Crystal & Symmetry & Method & Remark & E$_f$ [eV per atom] \\
\hline
TiSiCN & P4/mmm, No. 123 & GGA-PBEsol & - & -0.45 \\
TiWC & R3m, No. 160 & GGA-PBEsol & - & -0.43 \\
PtRb$_2$C$_2$ & P$\bar{3}$m1, No. 164 & r²SCAN & - & -0.21 \\
VZrC$_2$ & P4/mmm, No. 123 & GGA-PBEsol & - & -0.51 \\
GaLiGe & F$\bar{4}$3m, No. 216 & DFT-LDA & - & -0.31 \\
L21 AlPd$_2$Hf & - & TPSS & doubtful: it includes the strain energy of another functional's geometry & -0.81 \\
AlGa$_2$As$_2$Sb & I$\bar{4}$m2, No. 119 & r²SCAN & - & -0.41 \\
Cr3Si-type Nb$_3$Si & - & PET-OMAD-S (machine-learned potential) & - & -0.41 \\